Calculations on hexagonal close-packed Ag with PBEsol (remark: doubtful) yield an energy relative to the fcc structure of 0.57 meV/atom.

Calculations on monoclinic ZrO2 (P21/c) (-1.5% biaxial strain in the (001) plane) with LDA yield a mean electron effective mass of 1.39 m_e.